compound & symmetry & case & functional & remark & result \\
\hline
cubic Ni$_3$Si & Pm$\bar{3}$m, cubic & interstitial cobalt diffusion & PBEsol on r2SCAN geometries & not checked against measurements & migration energy in the (010) plane 0.32 eV; E$_m$ (3D) 1.55 eV; transition-state solution energy of Co, highest saddle, vs. elemental bulk Co 4.28 eV \\
bare RuO2(110) & - & ordered monolayer of the thiol C8H18S (R-SH → RS* + H*, R = octyl, H* on a surface anion), 2.55 molecules per nm², 1 per cell & BEEF-vdW on rev-vdW-DF2 geometries & not checked against measurements; r2SCAN+rVV10's magnetism here may be an artefact & bare-surface work function Φ$_0$ 5.78 eV \\
Si(100)-(2×1):F with one F on each dimer atom & - & etch step (*O)(*Si)(*SiF)SiF + F(g) → (*O)(*Si)SiF2 + *SiF• (F• breaking the Si-Si dimer bond; O inserted in one of its back bonds), periodic surface cell, 1.18 nm² in area & HSE06-D3(BJ)//r2SCAN+rVV10 & not checked against measurements & reaction energy from the separated reactants to the product -4.15 eV \\
amorphous Ga-Zn oxide (Ga:Zn = 1:2) & - & O atom (of a hydroxyl; neighbours Ga at 1.89 Å (which has 4 O), Zn at 2.03 Å (4 O); H at 0.999 Å; 1.0 Å from the defect) at interstitial H (charge +1; as a hydroxyl; nearest metals Ga at 2.4 Å, Zn at 2.4 Å, Zn at 2.5 Å, Zn at 2.9 Å and Zn at 3.0 Å) & HSE06 ΔSCF on r2SCAN geometries & a learned potential made the glass; includes a lasting rearrangement of the glass; without the cell's charged background, about 0.2 eV higher per unit of positive charge & O 1s binding energy relative to the average for oxygen in the defect-free film 1.22 eV \\
monoclinic HfO2 & P21/c & F on O's site next to Ti on Hf's site, charge 0, spin 1/2, on the O site with 3 Hf at a mean 2.08 Å, about C1 symmetry, nucleus: Ti with 6 O at 2.00 to 2.32 Å and 1 F at 2.21 Å, part of the defect and with the most spin & DD-PBE0 on HSE06 geometries & - & atomic spin population (Voronoi partitioning) 0.909 electrons \\
amorphous indium-gallium oxide (1:1 In:Ga) & - & In atom (bonded to 6 O at 2.07 to 2.32 Å), sample 5, generated by quenching, no defect introduced & r2SCAN with semicore states & such values missed their lab check, which had only other elements; a learned potential made the glass & ¹¹⁵In quadrupole coupling C_Q (eQV_zz/h) -298 MHz \\
the gas-phase dissociative ionization e⁻ + CoCp(CO)(CNMe) → CoCp(CNMe)⁺ + CO + 2 e⁻ & - & CNMe: methyl isocyanide & B2GP-PLYP-D3(BJ)//ωB97X-D3(BJ) & not checked against measurements; the double hybrid and the other functionals disagree & thermodynamic energy threshold E$_{thr}$ at 0 K 8.95 eV \\
dissociation of bis(trimethylsilyl)amide from AsCl$_2$(hmds) in the gas phase & - & hmds: bis(trimethylsilyl)amido & r2SCAN-D4//ωB97X-D3(BJ) & not checked against measurements & ΔE$_{diss}$(0 K) 2.94 eV \\
OH⁻-mediated Sc–N bond scission in the ScN model cluster ScF$_2$(H$_2$O)-NHSc(OH)$_2$(H$_2$O) in water & - & 1 M etchant, +3 explicit H2O, hydrolytic cleavage & PBE0-D3(BJ)/SMD//B3LYP-D4 & this method missed its lab check; the change with temperature is unreliable; the metal has fewer neighbors than in many solids, so may react far more easily than its film; the metal may hold too few waters; ωB97M-V's barriers on metals are below measured ones; forms with a further bridge, which can be much lower, were left out & log10 of the Eyring rate constant per bond (s⁻¹) at 80 °C and 1 M etchant 5.6 \\
amorphous In-Ga oxide (In:Ga = 1:2) & - & O atom (neighbours Ga at 1.82 Å (which has 3 O), Ga at 1.89 Å (5 O), In at 2.10 Å (6 O); 2.7 Å from the defect) at an O vacancy (charge 0; the missing O was bonded to 3 Ga; nearest metals Ga at 1.4 Å, Ga at 1.6 Å, Ga at 2.3 Å, In at 3.2 Å and In at 3.7 Å) & LAK with a full core hole on r2SCAN geometries & such values missed their lab check; a learned potential made the glass; includes a lasting rearrangement of the glass & oxygen K-edge absorption threshold shift ΔE relative to the same atom in the absence of the defect 0.00 eV; defect-induced shift of the same atom's O K-edge absorption centroid 0.17 eV \\
trigonal V$_2$N & P$\bar{3}$1m, trigonal & manganese interstitial defect & RPBE on r2SCAN geometries & not checked against measurements & E$_{sol}$(Mn) vs. bulk Mn 3.65 eV \\
diamond(100)-(2×1), with one H on each dimer atom, after adsorbing 2.0 O per nm² & - & periodic surface cell, 1.01 nm² in area & r2SCAN+rVV10 & a rebuilt layer, which a real surface needn't reach; from a provisional projection & mean O-C ICOHP for added oxygen bonded to 2 C -11.52 eV; mean BO(O–C) by ICOBI, added O bonded to 2 C 0.93 \\
lone S atom on free-standing 2D h-BN with a 6-atom ring vacancy, the pore rim of 6 atoms each carrying one H & - & - & transition-state theory on r2SCAN+rVV10 & not checked against measurements; bonds of the sheet break open; the atom probably desorbs more easily than it passes; rough, by a factor of ten or more; no tunnelling & log10 k (k in s⁻¹) for crossing the sheet's penetration barrier at 25 °C, starting from the landing site -22.6; decadic log of the Arrhenius prefactor (s⁻¹) for penetration from where it lands at 25 °C 12.3; log10 k (k in s⁻¹) for crossing the sheet's penetration barrier at 400 °C, starting from the landing site -3.1; decadic log of the Arrhenius prefactor (s⁻¹) for penetration from where it lands at 400 °C 12.3 \\
cassiterite (SnO$_2$) & - & carbon atom occupying an oxygen lattice site, total magnetization (μB): 0 for q = +6, 1 for q = +5 & HISS & it has rearranged away from the named sites; the same atoms are lower as another defect; one charge is never the lowest (negative U); an unsure charge correction & ΔQ (+6/+5) 3.44 amu^½ Å; peak atomic displacement for the +6/+5 charge-state pair 0.18 Å \\
structurally amorphous Ru$_{50}$Zr$_{50}$ & - & prepared by the melt-quenching technique & PBEsol & a learned potential made the glass & typical Ru–Ru NN distance 2.70 Å; typical Ru-to-nearest-Zr distance 2.60 Å; typical Zr–Zr NN distance 3.09 Å \\
V_O near the Al$_2$SiO$_5$/GaN(0001) interface & - & a-Al$_2$SiO$_5$/GaN(0001) Ga-face, interface 1, 0.8 Å into the a-Al$_2$SiO$_5$ & TASK & one site in one model; the same calculation in HSE06 missed its lab check & +1/0 trap level above the GaN valence band edge 2.22 eV \\
the reaction SiBrI3* → SiI3* + Br* on Si-terminated hexagonal MoSi2(10-11) & - & - & harmonic transition-state theory on r2SCAN+rVV10//rev-vdW-DF2 & the same calculation in rev-vdW-DF2 missed its lab check on barriers & log₁₀ of the forward rate constant k$_f$ (s⁻¹) at 200 °C 4.4; log₁₀ of the forward rate constant k$_f$ (s⁻¹) at 300 °C 5.9; log₁₀ of the forward rate constant k$_f$ (s⁻¹) at 400 °C 6.9; log10 of the probability of reaction per surface impingement from the gas at 300 °C -5.8 \\
MgO with a hydroxylated (111) face carrying bridging OH at an areal density of 13.1 nm⁻² & - & Mg atom (in C5H5MgO3; bonded to C, and to 3 O of the surface) of the adsorbed product of the step O-Mg(C5H5)* + O3 → O-Mg(C5H5O3)* (earlier: MgCp2 binds at O-H and loses Cp as CpH), surface coverage 1.09 nm⁻² & HSE06 ΔSCF on r2SCAN+rVV10 geometries & its lab check passed, but had no case like this; the product may have lower forms & Mg 2p3/2 binding energy shift relative to the substrate peak 0.66 eV \\
the sublimation Zn2(C9H20N3)2(hmds)2(s) → Zn2(C9H20N3)2(hmds)2(g) (C9H20N3 has SMILES CCN(CC)C(=[N-])N(CC)CC) & - & molecular crystal, space group P-1, 2 formula units per primitive cell & r2SCAN-D4//rev-vdW-DF2 & the same calculation in rev-vdW-DF2 missed its lab check on differences between like compounds & sublimation energy at 0 K without ZPE 153.1 kJ/mol; sublimation enthalpy at 298 K, estimated as the static lattice energy magnitude minus 2RT 148.2 kJ/mol; D4 dispersion contribution to the static sublimation energy 120.0 kJ/mol \\
gas-phase dissociative electron attachment e⁻ + Ir(CO)(PMe3) → Ir(CO)⁻ + PMe3 & - & - & CCSD(T)//ωB97X-D3(BJ) & not checked against measurements; includes a large, rough spin-orbit shift & thermodynamic energy threshold E$_{thr}$ at 0 K 0.90 eV \\
cubic Cu & Fm$\bar{3}$m, cubic & substitutional Mn-F pair (both on Cu sites), 2.01 Å pair in a 108-site cell, parent sites 2.53 Å apart, 4 host atoms common to both first shells & RPBE on rescaled r2SCAN geometries & the same calculation in r2SCAN missed its lab check on indium's pairs in Cu and Ag & binding energy (positive for attraction) 0.280 eV \\
(0001) surface of β-Si$_3$N$_4$ with NH$_2$ and NH coverages of 6.0 and 6.0 nm⁻² & - & C atom (in a molecule with no bond to the surface; bonded to 3 H and O) of intact adsorbed Hf(MeCp)2Me(OMe), surface coverage 0.67 nm⁻² & r2SCAN+rVV10 & - & carbon–hydrogen bond length 1.10 Å; carbon–oxygen bond length 1.39 Å; vertical position with respect to the top non-H surface atom prior to adsorption 2.4 Å \\
Mn diffusion along the Σ3 (112)[1-10] symmetric tilt grain boundary in bcc Mo & - & - & PBEsol & the same calculation in r2SCAN missed its lab check & segregation energy from the energetically most favorable site in bulk molybdenum (negative if exothermic) -0.14 eV \\
reaction Al(EtCp)I2* → AlI2* + (EtCp)* on Al/Ir-terminated IrAl(110) & - & - & harmonic transition-state theory on r2SCAN+rVV10//rev-vdW-DF2 & the same calculation in rev-vdW-DF2 missed its lab check on barriers; further bonds break past the saddle & log10 of the reverse reaction rate per site in s⁻¹ at unit coverages and 300 °C 7.6 \\